Computed values

BaTaN2 (001) surface (space group P4/nmm)
functional: r2SCAN meta-GGA
work function Φ: 2.99 eV

Ta3Tc (111) surface (space group P4/nmm)
functional: r2SCAN meta-GGA
work function Φ: 4.33 eV

manganese tetraboride (20-21) surface (space group P63/mmc)
functional: r2SCAN meta-GGA
work function Φ: 4.91 eV

NbVZn4Ga2 (111) surface (space group P4/mmm)
functional: r2SCAN meta-GGA
work function Φ: 4.35 eV